First-principles data

When the band of the bend of OH bonded to Si (the higher in wavenumber of 2 such; one mode per cell) at the reacting site after the step O-H* + Hf(OMe)4 → O-Hf(OMe)3* + MeOH on hydroxylated α-cristobalite SiO2(101) (single silanols, 4.9 OH/nm²) (cell covering 1.6 square nanometres) is calculated with DFT-PBEsol (remark: such values missed their lab check in r2SCAN+rVV10; the product may have lower forms), the harmonic wavenumber is 1086 cm-1.